Al1 Cr1 Fe1 Sc1 Te6 in Cm, no. 8
functional: r²SCAN+rVV10
formation energy from the elements: -0.53 eV atom⁻¹

Ca1 Ge4 In3 in P3, no. 143
functional: DFT-r2SCAN
formation energy from the elements: -0.18 eV atom⁻¹

MoTe in C2/m
functional: r²SCAN+rVV10
formation energy from the elements: -0.25 eV atom⁻¹

Co3 Ge4 Mn1 Ni4 in Pnnm, no. 58
functional: DFT-r2SCAN
formation energy from the elements: -0.12 eV atom⁻¹

Al4 Si1 W2 in P2/m, no. 10
functional: DFT-r2SCAN
formation energy from the elements: -0.20 eV atom⁻¹

Bi1 Cu1 Sb2 in P4/nmm, no. 129
functional: r²SCAN+rVV10
formation energy from the elements: 0.13 eV atom⁻¹

Ba1 Ge1 Sr1 in Pnma, no. 62
functional: DFT-r2SCAN
formation energy from the elements: -0.67 eV atom⁻¹

Ni2Rh2O5 in C2/m
functional: r²SCAN+U
formation energy from the elements: -1.00 eV atom⁻¹

Al2 Ba1 O5 Pd1 in C2, no. 5
functional: DFT-r2SCAN
formation energy from the elements: -2.64 eV atom⁻¹

Cs2NiO3 in Cmcm
functional: DFT-HSE06
formation energy from the elements: -1.04 eV atom⁻¹

Cu1 Lu1 S2 in P2₁/c, no. 14
functional: r²SCAN+rVV10
formation energy from the elements: -1.54 eV atom⁻¹

Ga3 Si4 Sr2 in Cmc2₁, no. 36
functional: DFT-r2SCAN
formation energy from the elements: -0.30 eV atom⁻¹

TlFeTe2 in I-42d
functional: r²SCAN+rVV10
formation energy from the elements: -0.10 eV atom⁻¹

Al2 Ge2 Mn3 Ti1 in P4̄m2, no. 115
functional: DFT-r2SCAN
formation energy from the elements: -0.26 eV atom⁻¹

I1 Nb1 O2 in Pnma, no. 62
functional: r²SCAN+D4
formation energy from the elements: -2.24 eV atom⁻¹

Fe3V2O8 in Cmce
functional: r²SCAN+U
formation energy from the elements: -2.03 eV atom⁻¹

Ge3 N6 W1 in Pm, no. 6
functional: DFT-r2SCAN
formation energy from the elements: -0.26 eV atom⁻¹

Mo1 O1 Ta1 in C2, no. 5
functional: DFT-r2SCAN
formation energy from the elements: -1.34 eV atom⁻¹

Al1 Hf3 N5 in Pm, no. 6
functional: DFT-r2SCAN
formation energy from the elements: -1.78 eV atom⁻¹

Al2 O3 in R3̄m, no. 166
functional: DFT-r2SCAN
formation energy from the elements: -3.03 eV atom⁻¹
experimental value: Al2 O3 (rhombohedral, R-3c): formation enthalpy -1675.7 kJ/mol (298 K)

F6 Nb1 Zn1 in P2₁/c, no. 14
functional: DFT-r2SCAN
formation energy from the elements: -2.95 eV atom⁻¹

Ni2 Pt3 in I4/mmm, no. 139
functional: DFT-r2SCAN
formation energy from the elements: -0.12 eV atom⁻¹

Co2 F7 La1 in P2₁2₁2₁, no. 19
functional: r²SCAN+U
formation energy from the elements: -3.15 eV atom⁻¹

zinc-blende CdTe in F-43m
functional: HSE06+D3
formation energy from the elements: -0.47 eV atom⁻¹
experimental value: formation enthalpy -22.1 kcal/mol (zincblende)